Simulation summary

| formula | symmetry | system | method | remark | result |
|---|---|---|---|---|---|
| clean Ag(111) | - | ordered monolayer of the carboxylic acid C13H26O2 (R-COOH → RCOO* + ½ H2, R = dodecyl), 3.97 molecules per nm², 2 per cell | rev-vdW-DF2 | - | number of gauche defects in the chains 0 per cell; ⟨N_bonds⟩ (molecule–surface) 3 per molecule; mean O_ads–Ag_surf bond length 2.37 angstrom |
| an isolated pair of neutral C and Zr atoms | - | lowest electronic state found, spin-unrestricted | scalar-relativistic ωB97M-V | unlike r2SCAN's | excess of α over β electrons at an interatomic distance of 0.35 Å 2; excess of α over β electrons at an interatomic distance of 0.5 Å 2; excess of α over β electrons at an interatomic distance of 0.6 Å 2; excess of α over β electrons at an interatomic distance of 1 Å 0.00 |
| amorphous InGaZnO4 | - | - | hybrid DFT (HSE06) | a learned potential made the glass | valence band maximum (VBM) composition, In part 2 %; valence band maximum (VBM) composition, Ga part 1 %; valence band maximum (VBM) composition, Zn part 12 %; valence band maximum (VBM) composition, O part 84 % |
| alpha-Al2O3 | - | substitutional F impurity at the O site paired with H at an interstitial site, charge -2, C1 symmetry, local vibrational mode: the 2nd highest of 3, a bend or wag of H across its bonds to Al and Al | DFT (r2SCAN) | - | fractional contribution of the defect's hydrogen atom to the kinetic energy of the mode 0.94; angle of the mode eigenvector to the crystallographic c axis at the defect's hydrogen atom 86 ° |
| amorphous oxide with a metal composition of In:Ga:Zn = 1:3:6 | - | Zn atom (bonded to 5 O; 2.45 Å from the defect) at interstitial H (charge -1; as a hydroxyl; nearest metals Zn at 2.5 Å, Zn at 2.6 Å, Zn at 2.7 Å, Ga at 2.8 Å and Ga at 2.8 Å) | LAK on r2SCAN geometries | such values missed their lab check; a learned potential made the glass; metals trap two of the electrons, and in HSE06 such forms are almost never as stable as charge +1 | QCC C_Q for Zn-67 12.1 MHz |
| SiH3OH on CsCl-structured RuSi(110), mixed Ru/Si termination | - | - | rev-vdW-DF2 | this method missed its lab check on binding energies | harmonic Gibbs free energy of adsorption at 10 Pa and 200 °C -0.50 eV; harmonic Gibbs free energy of adsorption at 10 Pa and 300 °C -0.24 eV; harmonic Gibbs free energy of adsorption at 10 Pa and 400 °C 0.01 eV |
| amorphous SiO2 slab with 4.1 Si-bound CH3 groups per nm² of surface | - | etch step (*O)3Si(CH3) + HF(g) + HF(g) → (*O)2SiF(CH3) + *OH + HF(g) (HF breaking the Si-O back bond, with a second HF as the proton's relay), at the Si that starts bonded to O at 1.62, O at 1.64, O at 1.67 and C at 1.85 Å, whose 1.62 Å bond breaks, 1.45 nm² cell | transition-state theory on r2SCAN+rVV10 | this method missed its lab check on barriers; may include the release of crowding strain; one patch of a glass that a learned potential made; one site of one small amorphous model | log10 of the forward rate constant (s⁻¹) at 25 °C, starting from the adsorbed reactant -0.3; log10 of the forward rate constant (s⁻¹) at 250 °C, starting from the adsorbed reactant 4.5; log10 of the forward rate constant (s⁻¹) at 600 °C, starting from the adsorbed reactant 6.9 |
| amorphous Ga-Zn oxide (Ga:Zn = 1:1) | - | O atom (neighbours Ga at 1.85 Å (which has 4 O), Ga at 1.87 Å (3 O), Zn at 1.95 Å (4 O); 1.81 Å from the defect) at an O vacancy holding one H (charge -1; as H on metal; the missing O was bonded to 2 Ga and 1 Zn; nearest metals Ga at 1.9 Å, Zn at 1.9 Å, Ga at 2.4 Å, Zn at 3.2 Å and Ga at 3.3 Å) | LAK on r2SCAN geometries | such values missed their lab check; a learned potential made the glass; metals trap two of the electrons, and in HSE06 such forms are almost never as stable as charge +1 | ¹⁷O NMR quadrupolar coupling parameter C_Q 4.90 MHz; EFG asymmetry parameter η 0.35 |
| OH-covered anatase TiO2(001) with 4.7 nm⁻² on-top OH, after one-for-one Br-for-OH exchange of 0.8 OH nm⁻² | - | 1.28 nm² cell | rev-vdW-DF2//r2SCAN+rVV10 | a rebuilt layer, which a real surface needn't reach | vacuum level offset between the modified and unmodified surfaces (modified minus unmodified), referenced to the bulk-like region of the slab 0.30 eV |
| cubic BN | F-43m | B self-interstitial, charge +3, atom: B with 4 N at 1.52 Å and 6 B at 1.96 Å, part of the defect | DFT (r2SCAN) | - | ground-state Bader charge of B 2.26 e; defect-induced change in the Bader charge on boron 0.07 e |
| porous low-k organosilicate glass (SiCOH) with two methyl groups per three Si atoms (simulated as Si27C18O45H54) | - | one N2 molecule, at one cell's lowest site, centred 3.17 Å from the nearest atom of the undisturbed glass, closest contact N to H 2.91 Å, at rest | r2SCAN+rVV10 | the glass is a bond-switching model | sum of the net Bader charges of the molecule's atoms -0.01 e; intramolecular bond distance 1.111 angstrom; largest atomic displacement u_max (glass atoms only) 0.10 angstrom; glass deformation energy E_def 0.00 eV |
| Ru adatom on a free-standing 1T-PtSe2 monolayer with a nearest-neighbour Se divacancy across the layer, one vacancy in the top and one in the bottom face | - | - | r2SCAN+rVV10 | this method missed its lab check | penetration transition-state energy vs. free atom -3.94 eV; formation energy of the pass-through transition state, referenced to bulk Ru 2.73 eV; transition-state energy for passing through the sheet, relative to an adatom on the pristine sheet -0.92 eV |
| pair of neutral Br and Pd atoms in vacuum | - | lowest electronic state found, relative to the separate atoms | scalar-relativistic ωB97M-V | not checked against measurements | energy relative to the separated atoms at R = 0.7 Å 773.8 eV; energy relative to the separated atoms at R = 0.8 Å 478.0 eV; energy relative to the separated atoms at R = 0.9 Å 295.3 eV; energy relative to the separated atoms at R = 1 Å 181.0 eV; energy relative to the separated atoms at R = 1.1 Å 111.7 eV; energy relative to the separated atoms at R = 1.2 Å 69.77 eV |
| elementary step cyclo[C(CH3)CH2CH2CH2CH]* → cyclo[C(CH3)CH2CH2CHCH]* + H* on the Ir(111) surface | - | - | harmonic transition-state theory on r2SCAN+rVV10//rev-vdW-DF2 | the same calculation in rev-vdW-DF2 missed its lab check on barriers | log10 of the rate constant of the forward reaction in s⁻¹ at 200 °C 9.8; log10 of the rate constant of the forward reaction in s⁻¹ at 300 °C 10.4; log10 of the rate constant of the forward reaction in s⁻¹ at 400 °C 10.9; base-10 logarithm of the per-site reverse rate constant in s⁻¹ at 300 °C and unit coverages 5.3; reactive sticking coefficient at 300 °C (log10) 0.0 |
| a-MoO3 (4.1 OH/nm², model of Mo native oxide) vs. a-SiO2 (4.1 OH/nm²) | - | initial uptake of RuO4 with no inhibitor, precursor at 10 Pa | transition-state theory on optB88-vdW//r2SCAN+rVV10 (no better than guessing on published processes) | r2SCAN+rVV10 missed its lab check on sticking probabilities; first steps on ideal surfaces, not a film's selectivity; one patch of a glass that a learned potential made; the limits are for a further step that takes 1 s or no time; the slab has a lower form; this approach missed its lab check on selectivity; uptake on oxidised Mo is rough | lower bound on log₁₀(r_Mo,ox/r_SiO2) for oxidized Mo at 150 °C -10.9; lower bound on log₁₀(r_Mo,ox/r_SiO2) for oxidized Mo at 250 °C -11.0; lower bound on log₁₀(r_Mo,ox/r_SiO2) for oxidized Mo at 350 °C -11.1; upper limit of log10 of the uptake rate on oxidised Mo over that on SiO2 at 150 °C 14.1; upper limit of log10 of the uptake rate on oxidised Mo over that on SiO2 at 250 °C 14.1; upper limit of log10 of the uptake rate on oxidised Mo over that on SiO2 at 350 °C 14.1 |
| CH2NCH adsorbed on Ni/Si-terminated NiSi(111) | - | - | optB88-vdW//rev-vdW-DF2 | the same calculation in rev-vdW-DF2 missed its lab check | formation energy w.r.t. CH4(g) + NH3(g) + H2(g) 1.91 eV |
| pair of neutral Si and Pb atoms in vacuum | - | lowest electronic state found, spin-unrestricted | scalar-relativistic MP2 | unlike r2SCAN's | excess of α over β electrons at an interatomic distance of 2 Å 0.00 |
| reaction Ru(CH2CHCH2)2(cod)* → Ru(CH2CHCH2)2* + cod* on Ru(0001) | - | cod: 1,5-cyclooctadiene | harmonic transition-state theory on r2SCAN+rVV10//rev-vdW-DF2 | the same calculation in rev-vdW-DF2 missed its lab check on barriers; it probably has a faster way to split; only an estimate, as no saddle converged | log10 of the rate constant of the forward reaction in s⁻¹ at 200 °C 0.3; log10 of the rate constant of the forward reaction in s⁻¹ at 300 °C 2.8; log10 of the rate constant of the forward reaction in s⁻¹ at 400 °C 4.6; base-10 logarithm of the per-site reverse rate constant in s⁻¹ at 300 °C and unit coverages -26.1; reactive sticking coefficient at 300 °C (log10) 0.0 |
| GaN | - | substitutional Mn impurity at the Ga site | r2SCAN with HSE06 band edges | such peaks were too low in GaN; this method missed its lab check on levels | peak photon energy emitted if electron capture by the +1 charge state is radiative 1.20 eV |
| wurtzite Al0.67Sc0.33N with Si on 18.8% of the cation sites and compensating vacancies on 6.25% of the cation sites | - | stress-free, one quasi-random Al20Sc16Si9N48 cell | DFT (r2SCAN) | - | c-axis longitudinal acoustic velocity with piezoelectric stiffening 8.53 km/s |
| cubic diamond (C) | - | Mo at an interstitial site, neutral, 1e20 defects/cm³ | HSE06 (partly with r2SCAN force constants) + T-matrix and Boltzmann transport | the same calculation in r2SCAN missed its lab check; from a small supercell, whose images affect the defect strongly | lattice contribution to the thermal conductivity at 200 K 700 W/(m K); lattice contribution to the thermal conductivity at 400 K 396 W/(m K); lattice contribution to the thermal conductivity at 600 K 360 W/(m K) |
| IrAl (CsCl prototype), Σ5 (310)[001] symmetric tilt GB, Cl on Al site | - | substituting for Al 0.8 Å from the boundary plane, one solute atom per 0.85 nm² | DFT (r2SCAN) | not checked against measurements; the solute relaxes over 1 Å off that site | segregation energy from substitutional solution in the IrAl bulk (negative when the solute is bound) -2.81 eV |
| AlP | F-43m | Y on Al's site at the intrinsic stacking fault on (111), charge 0 | r2SCAN (VASP) | - | Q_Bader(Y), site nearest the fault plane 1.8 e; minimum Y–P separation for the site nearest the fault plane 2.647 angstrom; off-center displacement of Y at the site closest to the fault plane 0.14 angstrom; Bader charge of Y far from the fault 1.8 e; shortest Y–P bond length far from the fault 2.644 angstrom; distance of the Y atom from its ideal site in the bulk-like region far from the fault 0.02 angstrom |
| cleavage of hydrogen from surface-bound HN(CH3)2, with CH3NHCH2 and H both staying adsorbed, on CoSi2(111) terminated by silicon | - | - | rev-vdW-DF2 | - | carbon-hydrogen distance in the activated complex (bond being broken) 1.49 angstrom; magnitude of the imaginary vibrational wavenumber at the saddle point, slab kept rigid 882 cm^-1; net atomic Bader charges summed over the adsorbate in the transition state -0.27 e; ZPE correction to E_a,fwd -0.15 eV |
| decomposition of adsorbed SiBr3N(CH3)2 to adsorbed SiBr2N(CH3)2 and adsorbed Br on the silicon-terminated (10-11) face of hexagonal MoSi2 | - | - | harmonic transition-state theory on rev-vdW-DF2 | this method missed its lab check on barriers; the surface itself rearranges; the saddle is mainly another motion than the bond's breaking | base-10 logarithm of the per-site reverse rate constant in s⁻¹ at 300 °C and unit coverages -4.7 |
| dissociative electron ionisation of isolated MoF2(NH2) (products: MoF2, NH2⁺, 2 e⁻) | - | - | B2GP-PLYP-D3(BJ)//ωB97X-D3(BJ) | not checked against measurements | thermochemical onset at 0 K 14.86 eV |
| amorphous oxide with a metal composition of In:Ga:Zn = 2:2:1 | - | O atom (neighbours Ga at 1.96 Å (which has 4 O), Zn at 2.01 Å (4 O), Zn at 2.09 Å (4 O), In at 2.14 Å (5 O)), defect-free, quenched sample 5 | DFT (r2SCAN) | not checked against measurements; a learned potential made the glass | initial-state ΔBE(O 1s) vs. the O mean in the defect-free film 0.83 eV |
| interstitial H in the subsurface of Co/Si-terminated CoSi(100) | - | the most weakly bound atom of an adsorbed layer of 10.3 H atoms/nm² (8 per cell), with the others left on the surface, most stable site up to 2.15 Å deep | RPBE on rescaled rev-vdW-DF2 geometries | the same calculation in rev-vdW-DF2 missed its lab check on pure metals; metastable, as a structure with two adatoms bonded lies lower; reference state: metastable, as a structure with two adatoms bonded lies lower | energy relative to the H adatom 0.90 eV |
| orthorhombic Al2Ti | Cmmm | stoichiometric crystal, with the a axis shorter than b | PBEsol + transition-state theory with r2SCAN vibrations | the same calculation in r2SCAN missed its lab check on diffusion in compounds; a lower path may exist | -d ln D/d(1/k_BT) at 300 °C, D being the net-transport (not tracer) diffusivity of Ti along b 3.75 eV; log10 D_Ti (cm²/s) at 100 °C, ∥ b, net transport, not tracer -51.1; log10 D_Ti (cm²/s) at 300 °C, ∥ b, net transport, not tracer -33.4; log10 D_Ti (cm²/s) at 400 °C, ∥ b, net transport, not tracer -28.5 |
| hexagonal La2O3 | - | substitutional Ge impurity at the La site, in its lowest form at each charge | hybrid DFT (HSE06) | not checked against measurements | P_min (q = -3, E_F at VBM), lowest principal value of the elastic dipole tensor P_ij (P > 0 for expansion) 6.3 eV; elastic dipole tensor, middle principal component, q = -3, E_F at VBM, positive if the defect expands the lattice 20.3 eV; largest elastic dipole eigenvalue at charge -3, Fermi energy at the valence-band maximum (positive if the lattice expands) 23.7 eV |
| unimolecular gas-phase decomposition of SnH2(OH) to SnH2 + OH | - | - | B2GP-PLYP-D3(BJ)//ωB97X-D3(BJ) | not checked against measurements | energy required to break the bond at T = 0 K 2.71 eV |
| cubic SiC | F-43m | N substituting for C at the (111) coherent twin boundary, a rotation twin, charge +1 | DFT (r2SCAN) | - | Q_Bader(N), site nearest the fault plane -2.38 e; shortest interatomic distance from N at the site adjacent to the fault plane (closest site) 1.911 angstrom; Bader charge of N far from the fault -2.38 e; nearest-neighbor distance of N far from the fault 1.911 angstrom |